r²SCAN gives S at the Σ9 (114)[1-10] symmetric tilt grain boundary in fcc Rh (one solute atom per 1.23 nm²) (remark: this method missed its lab check) an E_seg,min (from a bulk Rh substitutional site, negative if bound) of -1.01 eV.